Ag4HgS7Si2 (#9)
functional: r2SCAN
electronic band gap at the r2SCAN level without SOC: 1.33 eV

Br2Cl4Cs2Se (#139)
functional: r2SCAN
electronic band gap at the r2SCAN level without SOC: 2.25 eV